tetragonal Ga<sub>3</sub>Hg<sub>4</sub>MgCa<sub>2</sub> [P-4m2]; r2SCAN+SOC; atomic volume 23 Å^3/atom
orthorhombic BiCN<sub>2</sub>F [Cmcm]; r2SCAN+SOC; calculated lowest direct bandgap 1.666 eV
orthorhombic Co<sub>2</sub>FeMnSi<sub>2</sub> [Pmc2<sub>1</sub>]; MACE-MPA-0 (machine-learned potential); isotropic shear modulus μ (Hill approximation) 69.19 GPa; VRH Young's modulus 178.4 GPa; ν (Hill average) 0.289; polycrystalline longitudinal sound velocity 5.862 km/s; transverse acoustic velocity v<sub>T</sub> in polycrystalline form 3.193 km/s; Debye temperature derived from elastic moduli 468.2 K
trigonal InTe<sub>2</sub> [P-3m1], -1% (10-10) biaxial strain; MACE-MPA-0 (machine-learned potential) (remark: doubtful: this method may have relaxed the cell to another structure than the given one); atomic volume 31 Å^3/atom
Hf2Co3NiSi4 [P-4m2]; r²SCAN (remark: doubtful); atomic volume 13 Å^3/atom
Y2Ru3Cu [R-3m]; PBEsol+DMFT; long-time d-shell moment in the paramagnet (maximum over sites) 0.244 Bohr magnetons; largest instantaneous d-electron local moment 1.551 Bohr magnetons; mass enhancement factor 1.282
CrTiNbN3 [I4mm]; GGA-PBEsol (remark: not the ground state); density of electronic states g(E) within roughly 0.2 eV on either side of the Fermi level 0.468 states/eV per atom; spin polarisation of the electronic states near the Fermi level 1.38 %; largest local spin magnetic moment μ<sub>spin</sub> 2.140 Bohr magnetons; magnetocrystalline anisotropy energy (positive for an easy axis) 0.008 meV/atom; magneto-crystalline anisotropy energy (MAE) per volume (positive values favour an easy axis) 0.143 MJ/m³; atomic orbital magnetic moment (most magnetic element) -0.031 Bohr magnetons
rhombohedral TaYMg<sub>2</sub>O<sub>6</sub> [R3]; HSE; E<sub>f</sub> -3.2 eV atom⁻¹